When the (11-20) surface of InGaAlSb3 (P3m1) (4.5 Å film) is calculated with PET-OMAD-S+D3(BJ) (machine-learned potential), the surface energy per unit area is 0.66 J/m². When the (100) surface of NbW2 (Fmmm) (4.8 Å film) is calculated with SevenNet-0 (machine-learned potential), the surface energy per unit area is 3.57 J/m². When the Cu3Au-type ZrIr3(111) surface (4.6 Å thick film) is calculated with DFT-LDA, the surface energy per unit area is 2.99 J/m². We ran DFT (PBEsol) on the (11-20) surface of WC-type CrC (P-6m2) (6.7 Å film) (remark: doubtful) and found that its surface energy per unit area is 3.92 J/m². When the (11-20) surface plane of magnesium zinc oxide MgZnO2 (P3m1) (4.9 Å thick film) is calculated with CHGNet 0.3.0 (machine-learned potential), the surface energy per unit area is 1.01 J/m². When the (111) surface of cubic Ag2O (Pn-3m) (5.4 Å film) is calculated with PET-OMat-S+D3(BJ) (machine-learned potential), the surface energy per unit area is 0.74 J/m². We ran DFT (PBEsol) on the MnP-type nickel monosilicide(001) surface (Pnma) (5.6 Å thick film) (remark: doubtful: it includes the strain energy of another functional's geometry) and found that its surface energy per unit area is 2.10 J/m². When the (100) surface of KLaHf2O6 (I-42m) (5.7 Å film) is calculated with DFT (PBE) (remark: doubtful: it includes the strain energy of another functional's geometry), the surface energy per unit area is 1.02 J/m². We ran PET-OMAD-S (machine-learned potential) on the aluminium orthophosphate(100) surface (I-4) (10.1 Å thick film) and found that its surface energy per unit area is 1.04 J/m². When the Eu2STe(110) surface (P4/mmm) (6.2 Å thick film) is calculated with DFT-LDA (remark: doubtful: it includes the strain energy of another functional's geometry), the surface energy per unit area is 0.48 J/m². When the monoclinic gallium sesquioxide(100) surface (6.0 Å thick film) is calculated with revPBE (remark: doubtful: it includes the strain energy of another functional's geometry), the surface energy per unit area is 0.23 J/m². When the (010) surface of In3Ga2As5 (Cm) (4.2 Å film) is calculated with PBE+D3(BJ) (remark: doubtful: it includes the strain energy of another functional's geometry), the surface energy per unit area is 0.57 J/m². When the (100) surface plane of barium cobalt nickel arsenide BaCoNiAs2 (I-4m2) (4.0 Å thick film) is calculated with DFT (PBEsol), the surface energy per unit area is 0.91 J/m². When the (110) surface of zinc-blende ZnS (F-43m) (15.2 Å film) is calculated with DFT (PBEsol), the surface energy per unit area is 0.54 J/m². When the CsKPtCl3Br3(11-20) surface (R3m) (15.0 Å thick film) is calculated with DFT (PBE), the surface energy per unit area is 0.07 J/m². We ran DFT (PBEsol) on the (010) surface plane of tantalum niobium telluride Ta2NbTe6 (C2/m) (7.2 Å thick film) and found that its surface energy per unit area is 0.74 J/m².